Formula & Space group & Case & Theory & Remark & Reorganization energy in charge state 0, from the optimized geometry of charge state -1 [eV] & Dimensionless Huang–Rhys coupling constant S for the defect relaxing in charge state 0 from its charge -1 geometry & Effective vibrational quantum ħΩ at charge 0 along the generalized coordinate Q between charge states 0 and -1 [meV] & Reorganization energy in charge state -1, from the optimized geometry of charge state 0 [eV] & Dimensionless Huang–Rhys coupling constant S for the defect relaxing in charge state -1 from its charge 0 geometry & Effective vibrational quantum ħΩ at charge -1 along the generalized coordinate Q between charge states 0 and -1 [meV] \\
\hline
HfZrO$_{4}$ & Pc & Sc-vacancy pair ($\mathrm{Sc_{Hf}}$–$\mathrm{V_{O}}$), O site, 2 Hf + 2 Zr neighbours at a mean 2.19 Å, net moment 1 μB at charge 0 and 0 μB at charge -1, metastable form at charge 0 & DD-r2SCAN & such values missed their lab check & 0.96 & 25 & 31 & 0.92 & 24 & 31 \\